Q: What does DFT-r2SCAN give for La₃Ti₂RuO₉ (P4/mmm)?
A: The DOS within ~0.4 eV of E_F is 0.303 states/eV per atom.